Simulation summary

GGA-PBEsol predicts that BaO₆SnSrTi (I-4, #82) has a mass per unit volume of 6.263 g/cm^3, a mean nearest-neighbor separation of 2.123 angstrom, an a-axis lattice constant of 5.666 angstrom, a unit cell dimension c of 8.054 angstrom, a Sr–neighbour distance averaged over the 12 closest atoms of 2.839 angstrom and a Ba–neighbour distance averaged over the 12 closest atoms of 2.841 angstrom.

GGA-PBE gives AsMnO₈SbSn (Cm, #8) a mass per unit volume of 4.877 g/cm^3, a mean nearest-neighbor separation of 1.847 angstrom, an a-axis lattice constant of 8.548 angstrom, a unit-cell edge length b of 5.793 angstrom, a unit cell dimension c of 6.858 angstrom and an interaxial angle β in the conventional cell of 92.43 deg.

GGA-PBEsol predicts that Ge4S5Se3 (Cm) has a mass per unit volume of 4.708 g/cm^3, a mean nearest-neighbor separation of 2.442 angstrom, an a-axis lattice constant of 11.99 angstrom, a unit-cell edge length b of 7.156 angstrom, a unit cell dimension c of 6.812 angstrom and an interaxial angle β in the conventional cell of 123.9 deg.

GGA-PBEsol gives AlInN₄ScY (Pmm2, #25) a mass per unit volume of 5.821 g/cm^3, a mean nearest-neighbor separation of 2.202 angstrom, an a-axis lattice constant of 3.234 angstrom, a unit-cell edge length b of 4.594 angstrom, a unit cell dimension c of 6.369 angstrom and an In–neighbour distance averaged over the 6 closest atoms of 2.269 angstrom.

LDA gives Co₅Ge₄La₄Mn₃ (R3m, #160) a mass per unit volume of 7.706 g/cm^3, a mean nearest-neighbor separation of 2.414 angstrom, an a-axis lattice constant of 8.169 angstrom, a unit cell dimension c of 14.60 angstrom, a Co–neighbour distance averaged over the 7 closest atoms of 2.447 angstrom and a Mn–neighbour distance averaged over the 7 closest atoms of 2.436 angstrom.

GGA-PBE predicts that Cd₄O₂S₂SbY (P4/mmm, #123) has a mass per unit volume of 5.751 g/cm^3, a mean nearest-neighbor separation of 2.473 angstrom, an a-axis lattice constant of 5.100 angstrom, a unit cell dimension c of 8.396 angstrom, an O–neighbour distance averaged over the 4 closest atoms of 2.431 angstrom and a S–neighbour distance averaged over the 4 closest atoms of 2.570 angstrom.

GGA-PBEsol predicts that AlGaIn₄N₁₀Sc₄ (Pm, #6) has a mass per unit volume of 6.457 g/cm^3, a mean nearest-neighbor separation of 2.211 angstrom, an a-axis lattice constant of 5.520 angstrom, a unit-cell edge length b of 3.186 angstrom, a unit cell dimension c of 12.94 angstrom and an interaxial angle β in the conventional cell of 98.18 deg.

GGA-PBEsol predicts that ordered Ge₀.₃₇₅Sn₀.₃₇₅Si₀.₂₅ (Cm, #8) has a mass per unit volume of 4.994 g/cm^3, a mean nearest-neighbor separation of 2.523 angstrom, an a-axis lattice constant of 13.91 angstrom, a unit-cell edge length b of 4.196 angstrom, a unit cell dimension c of 7.289 angstrom and an interaxial angle β in the conventional cell of 99.98 deg.

Measurements on YAlO3 (Pnma) find a density of 5.37 g/cm³ (298 K, Ce-activated). GGA-PBEsol gives YAlO3 (R-3c) a mass per unit volume of 5.417 g/cm^3, a mean nearest-neighbor separation of 1.956 angstrom, an a-axis lattice constant of 5.257 angstrom, a unit cell dimension c of 12.60 angstrom and an Y–neighbour distance averaged over the 3 closest atoms of 2.230 angstrom.

GGA-PBEsol gives AlBr₂Cl₄Cs₂In (I4/mmm, #139) a mass per unit volume of 3.751 g/cm^3, a mean nearest-neighbor separation of 2.719 angstrom, an a-axis lattice constant of 7.498 angstrom, a unit cell dimension c of 11.17 angstrom, a mean shortest distance from Br to any other atom of 2.541 angstrom and a mean shortest distance from Cl to any other atom of 2.324 angstrom.

LDA predicts that Ge₄PbPd₈Sn₃ (Cm, #8) has a mass per unit volume of 10.29 g/cm^3, a mean nearest-neighbor separation of 2.550 angstrom, an a-axis lattice constant of 12.40 angstrom, a unit-cell edge length b of 7.095 angstrom, a unit cell dimension c of 8.807 angstrom and an interaxial angle β in the conventional cell of 134.7 deg.

r²SCAN predicts that Lu₅Sc₃Te (P-62m, #189) has a mass per unit volume of 7.771 g/cm^3, a mean nearest-neighbor separation of 3.160 angstrom, an a-axis lattice constant of 8.812 angstrom, a unit cell dimension c of 3.613 angstrom, a Lu–neighbour distance averaged over the 11 closest atoms of 3.356 angstrom and a Sc–neighbour distance averaged over the 11 closest atoms of 3.417 angstrom.